triclinic HgGa₂S₄ (mercury gallium sulfide) (P1, triclinic) | PBEsol | enthalpy of formation -0.54 eV/atom
InB3N4 (Imm2) | vdW-DF-C09 (remark: doubtful: it includes the strain energy of another functional's geometry) | enthalpy of formation -0.33 eV/atom
Ag2TaNbO6 (P4/m) | PBEsol | enthalpy of formation -1.98 eV/atom
cubic ordered InSb₀.₇₅P₀.₂₅ (P4̄3m, cubic) | AM05 | enthalpy of formation -0.11 eV/atom
orthorhombic Ca₂OSb₂Sr₂ (Imm2, orthorhombic) | PBEsol | enthalpy of formation -1.63 eV/atom
ScAl5N6 (P3m1) | PET-OMat-S (machine-learned potential) | enthalpy of formation -1.45 eV/atom
rhombohedral CaC₂ (calcium dicarbide) (R3̄m, rhombohedral) | PBEsol | enthalpy of formation 0.11 eV/atom; vs lab value: CaC2 (C11, I4/mmm): formation enthalpy -59.8 kJ/mol (298 K)
rhombohedral GaInSe₃ (R32, rhombohedral) | r²SCAN+D3(BJ) (remark: doubtful: it includes the strain energy of another functional's geometry) | enthalpy of formation -0.57 eV/atom